First-principles data

Pd2InHf (P4/mmm), at the lattice parameters of Pd2InAl by HISS (remark: without LO-TO splitting) → top optical phonon 187 cm-1
RbOsF6 (R-3) by SevenNet-0 (machine-learned potential) (remark: without LO-TO splitting) → top optical phonon 610 cm-1
Ir5Pt (P4/mmm) by SevenNet-l3i5 (machine-learned potential) (remark: without LO-TO splitting) → top optical phonon 183 cm-1
Sn4SSeTe2 (R3m), +3.6% (11-20) biaxial strain, out-of-plane dimension fixed by DFT-r2SCAN (remark: doubtful: the cells may differ in a second way, such as a distortion that only some of them made, so their differences needn't come from the stated change; without LO-TO splitting) → top optical phonon 193 cm-1